Computed values

At the r2SCAN+rVV10 level, a surface Ge atom (bonded to 3 Ge, and to O of the adsorbate; 0.6 Å below the adsorbate-free surface's top heavy atom) beside intact adsorbed iPrOH on clean Ge(100)-p(2×2) with buckled dimers (adsorbed at an areal density of 0.78/nm²) shows a minimum Ge–Ge bond length of 2.47 Å, a maximum bond distance r_max(Ge–Ge) of 2.56 Å and a substrate–adsorbate bond distance d(Ge–O) of 2.12 Å.